Simulation summary

| compound | case | functional | remark | result |
|---|---|---|---|---|
| near-interface V_Si-2H complex at SiO$_{2}$ on Si$_{0.75}$Ge$_{0.25}$(001) coherently strained to Si | Si$_{0.75}$Ge$_{0.25}$ side of interface 1, d = 0.9 Å | r2SCAN | one site in one model; the defect moves or rebonds away from this site; includes a wider rearrangement of the stack; not checked against measurements | passivation reaction energy (negative if exothermic) exchanging atoms with H2 molecules (Fermi level at mid-gap of Si0.75Ge0.25) -0.96 eV |
| N on O's site with added H near the interface of amorphous SiO2 on amorphous InGaZnO4 (model 2) | 1.5 Å into the amorphous InGaZnO4 from interface 1 | r2SCAN | one site in one model; the defect moves or rebonds away from this site; an unsure charge correction; not checked against measurements | passivation reaction energy (negative if exothermic) exchanging atoms with H2 molecules (Fermi level at mid-gap of amorphous InGaZnO4) -1.45 eV |